Calculated properties

formula  case  method  remark  ionization energy [eV]
vanadium sulfide (VS2)  two-dimensional structure, same cell size and shape as TaS2  RPBE  -  5.90
ordered AuAl0.5Ga0.5SeTe  two-dimensional structure  PBE+D3(BJ)  doubtful  5.53
aluminum chloride (AlCl3)  two-dimensional structure, isotropic in-plane strain of -1%  GGA-PBEsol  -  7.83
ordered HfSe0.75S1.25  two-dimensional structure, isotropic in-plane strain of +1.2%  HSE06@PBE  -  6.43
ordered In0.5Ga0.5S  two-dimensional structure, isotropic in-plane strain of -1.5%  GGA-PBEsol  doubtful  6.62
GeSb2Se2Te2  two-dimensional structure, uniaxial ΔL/L0 = +2% along the in-plane direction orthogonal to a shortest lattice vector  LDA  doubtful  4.71
Sb2S3  two-dimensional structure, uniaxial ε = +2.4% along the shortest lattice translation  GGA-PBEsol  -  5.83
ordered Mg0.5Cd0.5Cl2  two-dimensional structure  HSE06@PBE  -  8.86
In6TeSSe4  two-dimensional structure  LDA  doubtful  5.53
GeSSe  two-dimensional structure, uniaxial ΔL/L0 = +2.4% along the in-plane direction orthogonal to a shortest lattice vector  HSE06  doubtful: the result may owe much to the strain of another method's geometry  6.03
zirconium sulfide (ZrS2)  two-dimensional structure, same cell size and shape as SnS2  r²SCAN  -  6.83
gallium telluride (GaTe)  two-dimensional structure, uniaxial strain of +4% in the sheet plane, transverse to the shortest primitive vector, no Poisson relaxation  GGA-PBEsol  -  5.22